According to transition-state theory on rev-vdW-DF2//r2SCAN+rVV10, the reaction MoCl5 → MoCl4* + Cl* at a full inhibitor layer of isopropanol (bound by iPrOH → C3H7O* + ½ H2; 3.9 per nm²) on bare Mo(110) (1.54 nm² cell, gas at 10 Pa) (remark: not checked against measurements; other bonds change too; the inhibitors move aside, over an unknown barrier; the product can fall back, so it assumes a further step that takes 1 s; with estimated vibrations) has a log10 of the net rate per site in s⁻¹, ignoring competing reactions (250 °C) of 2.0, a log10 of the net rate per site in s⁻¹, ignoring competing reactions (400 °C) of 1.6 and a log10 of the net rate per site in s⁻¹, ignoring competing reactions (550 °C) of 1.3.
At the transition-state theory on optB88-vdW//r2SCAN+rVV10 level, the reaction PH3 → PH2* + H* (with the H going to the surface's N, opening one of the surface's Si-N bonds) on a-Si3N4 with 4.3 NH2/nm² and 4.3 NH/nm² (1.16 nm² cell, gas at 10 Pa) (remark: r2SCAN+rVV10 missed its lab check on sticking probabilities; an unconfirmed saddle; its edge-sharing tetrahedra may be unusually reactive; one patch of a glass that a learned potential made; the product can fall back, so it assumes a further step that takes 1 s; the saddle may be that of another motion; the slab has a lower form; with estimated vibrations) shows a log10 of the net rate per site in s⁻¹, ignoring competing reactions (150 °C) of -12.5, a log10 of the net rate per site in s⁻¹, ignoring competing reactions (250 °C) of -12.3, a log10 of the net rate per site in s⁻¹, ignoring competing reactions (350 °C) of -12.1 and a log10 of the net rate per site in s⁻¹, ignoring competing reactions (450 °C) of -12.0.